DFT results

Task: estimate the r2SCAN result for TlMg3Y4(12-38) surface (R-3m).
Answer: surface energy 1.13 J/m²